Calculated properties

## gas-phase ligand exchange Ti(CH3)CpCl2 + Al(CH3)3 → Ti(CH3)2CpCl + Al(CH3)2Cl
ωB97X-D3(BJ) results
reaction entropy at 298 K and 1 bar: 10.0 J/(mol K)
zero-point contribution to the reaction enthalpy: -1.3 kJ/mol

## the gas-phase insertion BCl3 + GeH2 → BCl2GeH2Cl
ωB97X-D3(BJ) results
reaction entropy at 298 K and 1 bar: -139.4 J/(mol K)
zero-point contribution to the reaction enthalpy: 14.1 kJ/mol

## gas-phase formation of Cu(SiCl$_3$) and SiCl$_3$I from CuI and Si$_2$Cl$_6$ by silylation
ωB97X-D3(BJ) results
reaction entropy at 298 K and 1 bar: 22.2 J/(mol K)
zero-point contribution to the reaction enthalpy: -0.7 kJ/mol

## the gas-phase protolysis SiHCl3 + HBr → SiBrCl3 + H2
ωB97X-D3(BJ) results
reaction entropy at 298 K and 1 bar: -28.1 J/(mol K)
zero-point contribution to the reaction enthalpy: -9.2 kJ/mol

## the gas-phase ligand exchange MoHCl3 + AlH3 → MoH2Cl2 + AlH2Cl
ωB97X-D3(BJ) results
reaction entropy at 298 K and 1 bar: 20.2 J/(mol K)
zero-point contribution to the reaction enthalpy: 1.5 kJ/mol

## the gas-phase reaction MoOCl4 + Si(CH3)(OSiH3)3 → MoO(CH3)Cl3 + SiCl(OSiH3)3, second reactant: a molecular model of a methyl; surface modeled: a low-k organosilicate
ωB97X-D3(BJ) results
reaction entropy at 298 K and 1 bar: 25.9 J/(mol K)

## gas-phase reaction SiHF$_3$ + H$_2$ → SiH$_2$F$_2$ + HF
ωB97X-D3(BJ) results
reaction entropy at 298 K and 1 bar: 27.5 J/(mol K)
zero-point contribution to the reaction enthalpy: 11.3 kJ/mol

## gas-phase protolysis Pt(CH3)2CpCl + HCl → Pt(CH3)CpCl2 + CH4
ωB97X-D3(BJ) results
reaction entropy at 298 K and 1 bar: -8.6 J/(mol K)
zero-point contribution to the reaction enthalpy: 6.3 kJ/mol

## gas-phase ligand-exchange reaction InF₃ + SnCl₄ → InClF₂ + SnCl₃F
ωB97X-D3(BJ) results
reaction entropy at 298 K and 1 bar: 20.4 J/(mol K)
zero-point contribution to the reaction enthalpy: 0.5 kJ/mol

## MoI$_4$ + H$_2$O → MoH(OH)I$_4$ (gas phase, oxidative addition)
ωB97X-D3(BJ) results
reaction entropy at 298 K and 1 bar: -145.3 J/(mol K)
zero-point contribution to the reaction enthalpy: 4.3 kJ/mol

## exchange reaction Si(OCH$_3$)$_4$(g) + GeH$_4$(g) → SiH(OCH$_3$)$_3$(g) + GeH$_3$OCH$_3$(g)
ωB97X-D3(BJ) results
reaction entropy at 298 K and 1 bar: 44.4 J/(mol K)
zero-point contribution to the reaction enthalpy: 2.2 kJ/mol

## gas-phase reaction Ta(CH$_3$O)$_4$(OH) + H$_2$O → Ta(CH$_3$O)$_3$(OH)$_2$ + CH$_3$OH
ωB97X-D3(BJ) results
reaction entropy at 298 K and 1 bar: 21.2 J/(mol K)
zero-point contribution to the reaction enthalpy: 4.1 kJ/mol

## gas-phase ligand-exchange reaction IrCl₃ + AlH(CH₃)₂ → IrHCl₂ + Al(CH₃)₂Cl
ωB97X-D3(BJ) results
reaction entropy at 298 K and 1 bar: -0.9 J/(mol K)
zero-point contribution to the reaction enthalpy: 3.0 kJ/mol

## the gas-phase ligand exchange RuHCl(CO)3 + BH3 → RuH2(CO)3 + BH2Cl
ωB97X-D3(BJ) results
reaction entropy at 298 K and 1 bar: 15.5 J/(mol K)
zero-point contribution to the reaction enthalpy: 1.3 kJ/mol

## gas-phase reaction Nb(CH$_3$O)Cl$_4$ + CH$_3$OH → Nb(CH$_3$O)$_2$Cl$_3$ + HCl
ωB97X-D3(BJ) results
reaction entropy at 298 K and 1 bar: -26.7 J/(mol K)
zero-point contribution to the reaction enthalpy: -9.1 kJ/mol

## exchange reaction AlHF$_2$(g) + SiH$_4$(g) → AlH$_2$F(g) + SiH$_3$F(g)
ωB97X-D3(BJ) results
reaction entropy at 298 K and 1 bar: 10.3 J/(mol K)
zero-point contribution to the reaction enthalpy: -0.7 kJ/mol